DFT results

DFT-r2SCAN gives a freestanding NW (wire axis ∥ [111], D = 2 nm) of cubic IrAl (Pm-3m, cubic) (122-atom Al61Ir61 repeat unit) a bond deficit of the ideal cut normalised to the bulk bond count (r_cut = 3.11 Å) of 13 % and an undercoordinated atom fraction (as cut, before relaxation) of 39 %.